Simulation summary

wurtzite AlN (space group P63mc), As on Al's site, charge -2, As relaxed off the site, no free-carrier scattering, 1e20 defects/cm³ / PBEsol (partly with r2SCAN force constants) + T-matrix and Boltzmann transport (remark: the same calculation in r2SCAN missed its lab check on dopants that give free carriers; the defect's scattering is probably a little low; from a small supercell, whose images affect the defect strongly) / average defect scattering rate of 2 THz phonons from the force-constant difference alone 4.2 ns⁻¹ / average defect scattering rate of 3 THz phonons from the force-constant difference alone 75 ns⁻¹ / average defect scattering rate of 4 THz phonons from the force-constant difference alone 140 ns⁻¹ / average defect scattering rate of 6 THz phonons from the force-constant difference alone 190 ns⁻¹ / average defect scattering rate of 8 THz phonons from the force-constant difference alone 190 ns⁻¹ / average defect scattering rate of 12 THz phonons from the force-constant difference alone 150 ns⁻¹
cubic aluminum monophosphide, Y_Al center, neutral point defects, number density 1·10²⁰ cm⁻³ / r2SCAN + T-matrix and Boltzmann transport (remark: this method missed its lab check) / average defect scattering rate of 1 THz phonons from the force-constant difference alone 0.39 ns⁻¹ / average defect scattering rate of 1.5 THz phonons from the force-constant difference alone 2.6 ns⁻¹ / average defect scattering rate of 2 THz phonons from the force-constant difference alone 16 ns⁻¹ / average defect scattering rate of 3 THz phonons from the force-constant difference alone 230 ns⁻¹ / average defect scattering rate of 4 THz phonons from the force-constant difference alone 110 ns⁻¹ / average defect scattering rate of 6 THz phonons from the force-constant difference alone 50 ns⁻¹